Simulation summary

## orthorhombic TaWN₂ (Pmm2, #25), (100) plane strained biaxially by -1.5%
rev-vdW-DF2 results
volume: 10 Å³ per atom

## ScIn2GaO6 (R3), -0.75% biaxial strain in the (0001) plane
MACE-MPA-0 (machine-learned potential) results
volume: 12 Å³ per atom

## rhombohedral Cu₆MnO₈ (R3̄m, #166)
PBEsol results
remark: doubtful: it includes the strain energy of another functional's geometry
formation energy: -0.8 eV per atom

## hexagonal tantalum nitride (TaN) (P6₃/mmc, #194), at the lattice parameters of MoN
optB86b-vdW results
density of states within about 0.2 eV of the Fermi level: 0.265 states/eV per atom
mean Fermi velocity: 4.912 10⁵ m/s